Crystal & Symmetry & Functional & Result & lab value \\
\hline
ordered Ga$_{0.5}$Al$_{0.5}$SiAs & P6$_{3}$mc & r²SCAN+rVV10 & crystal density 3.84 g/cm3; formation energy ΔE$_{cp}$ relative to the most competing phases 68 meV atom⁻¹; E$_{coh}$ 4.04 eV/atom & - \\
TiWB$_{4}$ & Immm & r²SCAN & crystal density 8.89 g/cm3; formation energy ΔE$_{cp}$ relative to the most competing phases 87 meV atom⁻¹; E$_{coh}$ 6.89 eV/atom; total density of states (TDOS) at E$_{F}$ 0.31 per eV per atom & - \\
ScSiO2N & C2/m & r²SCAN & crystal density 3.70 g/cm3; formation energy ΔE$_{cp}$ relative to the most competing phases 130 meV atom⁻¹; E$_{coh}$ 6.55 eV/atom & - \\
Li$_{2}$C$_{9}$Br & P-3m1 & r²SCAN & crystal density 2.38 g/cm3; formation energy ΔE$_{cp}$ relative to the most competing phases 9 meV atom⁻¹; E$_{coh}$ 6.38 eV/atom; total density of states (TDOS) at E$_{F}$ 0.10 per eV per atom & - \\
CsIr5S8 & C2/m & r²SCAN & crystal density 8.25 g/cm3; formation energy ΔE$_{cp}$ relative to the most competing phases 56 meV atom⁻¹; E$_{coh}$ 4.84 eV/atom & - \\
SrThRu$_{8}$P$_{24}$ & Pm-3 & r²SCAN & crystal density 5.90 g/cm3; formation energy ΔE$_{cp}$ relative to the most competing phases 3 meV atom⁻¹; E$_{coh}$ 4.84 eV/atom & - \\
strontium zincate (SrZnO$_{2}$) & Pnma & r²SCAN & crystal density 5.58 g/cm3; formation energy ΔE$_{cp}$ relative to the most competing phases -13 meV atom⁻¹; E$_{coh}$ 4.54 eV/atom & - \\
OsIr$_{3}$Al$_{4}$ & Im-3m & r²SCAN & crystal density 13.57 g/cm3; formation energy ΔE$_{cp}$ relative to the most competing phases -12 meV atom⁻¹; E$_{coh}$ 6.43 eV/atom; total density of states (TDOS) at E$_{F}$ 0.14 per eV per atom & - \\
ScNb2O & P4/nmm & r²SCAN & crystal density 6.92 g/cm3; formation energy ΔE$_{cp}$ relative to the most competing phases 127 meV atom⁻¹; E$_{coh}$ 6.41 eV/atom; total density of states (TDOS) at E$_{F}$ 0.85 per eV per atom & - \\
Ca$_{7}$Si$_{16}$O$_{39}$ & R-3 & r²SCAN & crystal density 2.34 g/cm3; formation energy ΔE$_{cp}$ relative to the most competing phases 82 meV atom⁻¹; E$_{coh}$ 6.31 eV/atom & - \\
AgZn$_{2}$BO$_{4}$ & I-42m & r²SCAN & crystal density 6.27 g/cm3; formation energy ΔE$_{cp}$ relative to the most competing phases 45 meV atom⁻¹; E$_{coh}$ 4.56 eV/atom & - \\
Sm$_{7}$Mo$_{7}$O$_{30}$ & P-1 & r²SCAN+U & crystal density 6.49 g/cm3; formation energy ΔE$_{cp}$ relative to the most competing phases 79 meV atom⁻¹ & - \\
BiNiO3 & Pnma & r²SCAN+U & crystal density 8.53 g/cm3 & - \\
CaRe$_{4}$Si$_{2}$ & Pnnm & r²SCAN & crystal density 12.48 g/cm3; E$_{coh}$ 6.30 eV/atom; total density of states (TDOS) at E$_{F}$ 0.275 per eV per atom & - \\
RuOs & Pmma & r²SCAN & crystal density 17.60 g/cm3; formation energy ΔE$_{cp}$ relative to the most competing phases -1 meV atom⁻¹; E$_{coh}$ 7.22 eV/atom; total density of states (TDOS) at E$_{F}$ 0.62 per eV per atom & - \\
Ti$_{4}$BCS$_{2}$ & P-3m1 & r²SCAN & crystal density 4.49 g/cm3; formation energy ΔE$_{cp}$ relative to the most competing phases 32 meV atom⁻¹; E$_{coh}$ 6.11 eV/atom; total density of states (TDOS) at E$_{F}$ 0.45 per eV per atom & - \\
CuPt2O4 & I41/a & r²SCAN+U & crystal density 10.75 g/cm3; formation energy ΔE$_{cp}$ relative to the most competing phases 23 meV atom⁻¹; total density of states (TDOS) at E$_{F}$ 0.37 per eV per atom & - \\
Co$_{3}$Ge$_{7}$ & Im-3m & r²SCAN & crystal density 7.90 g/cm3; formation energy ΔE$_{cp}$ relative to the most competing phases 102 meV atom⁻¹; E$_{coh}$ 4.09 eV/atom; total density of states (TDOS) at E$_{F}$ 0.17 per eV per atom & - \\
strontium orthoplumbate (Sr$_{2}$PbO$_{4}$) & Pbam & r²SCAN & crystal density 6.75 g/cm3; formation energy ΔE$_{cp}$ relative to the most competing phases -42 meV atom⁻¹; E$_{coh}$ 4.79 eV/atom & - \\
ilmenite potassium metaantimonate & - & r²SCAN & crystal density 4.50 g/cm3; formation energy ΔE$_{cp}$ relative to the most competing phases 6 meV atom⁻¹; E$_{coh}$ 4.16 eV/atom & - \\
CoGa2 & P4/mmm & r²SCAN & crystal density 7.52 g/cm3; formation energy ΔE$_{cp}$ relative to the most competing phases -16 meV atom⁻¹; E$_{coh}$ 3.67 eV/atom; total density of states (TDOS) at E$_{F}$ 0.52 per eV per atom & - \\
Sc$_{2}$Mg$_{3}$N & P-3m1 & r²SCAN & crystal density 2.52 g/cm3; formation energy ΔE$_{cp}$ relative to the most competing phases 38 meV atom⁻¹; E$_{coh}$ 3.71 eV/atom; total density of states (TDOS) at E$_{F}$ 0.68 per eV per atom & - \\
tetragonal β-bismuth sesquioxide & - & r²SCAN+rVV10 & crystal density 9.25 g/cm3; formation energy ΔE$_{cp}$ relative to the most competing phases 13 meV atom⁻¹; E$_{coh}$ 4.06 eV/atom & density 9.17 g/cm³ (β, metastable phase); Bi2O3 (P21/c): cohesive energy 3.61 eV per atom (heats of formation) \\
IrLiSe2 & #166 & r²SCAN+rVV10 & crystal density 8.09 g/cm3; formation energy ΔE$_{cp}$ relative to the most competing phases 98 meV atom⁻¹; E$_{coh}$ 4.32 eV/atom & - \\